crystal; space group; case; theory; remark; surface energy [J m⁻²]
rutile germanium(IV) oxide(001) slab; -; 7.2 Å film; DFT (LDA); -; 2.64
Pb2SnSe3; Immm; (100) surface, 6.4 Å film; DFT-PBE; doubtful: it includes the strain energy of another functional's geometry; 0.46
chromium disilicide (CrSi2); I4/mmm, no. 139; (110) facet, 13.1 Å film; SevenNet-0 (machine-learned potential); -; 1.61
titanium palladium germanide (TiPdGe); P-62m, no. 189; (10-10) facet, 13.2 Å film; optB88-vdW; doubtful: it includes the strain energy of another functional's geometry; 1.63
Li6SbAs(10-10) slab; R-3m, no. 166; 6.5 Å film; DFT-PBEsol; -; 0.72
NiAl4 intermetallic; R-3m, no. 166; (10-11) facet, 9.8 Å film; DFT (LDA); doubtful: it includes the strain energy of another functional's geometry; 1.20
Li2RhGa intermetallic; F-43m, no. 216; (110) facet, 6.3 Å film; DFT-PBE; doubtful: it includes the strain energy of another functional's geometry; 1.00
rubidium auride (RbAu); Pm-3m, no. 221; (110) facet, 14.8 Å film; vdW-DF-C09; -; 0.42
zinc tin nitride (ZnSnN2); P-6m2, no. 187; (11-20) facet, 5.4 Å film; PET-OMat-S (machine-learned potential); -; 0.96
WRh3 intermetallic; P6_3/mmc, no. 194; (0001) facet, 8.8 Å film; PET-OMAD-S (machine-learned potential); -; 2.41
titanium cobalt nickel silicide (Ti2CoNiSi2); Pmn2_1, no. 31; (100) facet, 3.7 Å film; DFT-PBE; -; 2.25
Ag3Sb; Pmmn; (100) surface, 7.4 Å film; r²SCAN+D4; doubtful: it includes the strain energy of another functional's geometry; 0.78